PtPbTe (space group P2_13), (100) surface plane, slab: large
functional: RPBE
RPBE E_ad(OH): 0.35 eV
RPBE E_ad(OOH): 3.94 eV
DFT-RPBE adsorption energy of OH relative to that of OOH: -3.598 eV

HfCu2Se3 (space group C2/m)
functional: HSE06 with spin-orbit coupling
HSE06 direct–fundamental gap difference including SOC: 0.29 eV
HSE06 band gap reduction due to spin-orbit coupling: 0.06 eV

CaGa2O4 (calcium gallate) (space group P2_1)
functional: r2SCAN
formation enthalpy: -2.4 eV atom⁻¹

SnZrSc (space group P6_3/mmc)
functional: r2SCAN
theoretical density: 6.40 g/cm³
energy relative to competing phases: 44 meV/atom
cohesive energy: 4.91 eV atom⁻¹
N(E_F): 0.98 per eV per atom

CaRh2O4 (space group Pnma)
functional: r2SCAN
optical dielectric constant calculated with r2SCAN: 7.86

Li2HgSiO4 (space group Pmn21), (010) surface
functional: r2SCAN+rVV10
E_vac − E_VBM (semilocal DFT): 6.03 eV
electron affinity E_ea calculated with a semilocal XC functional: 4.10 eV

Pd4Ge (space group P-1), (20-1) surface plane
functional: r2SCAN
work function Φ: 4.9 eV

Sn2Ag3Te4 (space group C2/c)
functional: r2SCAN+rVV10
shear modulus: 13 GPa
Young's modulus (Y): 36 GPa

AlBa3O (space group Pm-3m)
functional: r2SCAN
formation enthalpy: -1.2 eV atom⁻¹

Co2Ga2Ge (space group P-3m1), (01-11) surface, no spin
functional: r2SCAN
work function Φ: 4.6 eV

WTaB (space group Cmcm), (010) surface plane
functional: r2SCAN
work function Φ: 5.1 eV

Ti5Si4 (space group P4_12_12), (210) surface plane
functional: r2SCAN
work function Φ: 4.1 eV